First-principles data

Within HSE06@PBE, the (110) surface of NbN (space group I41md) (7.2 Å film) is found to have a theoretical smallest direct gap of 0.455 eV.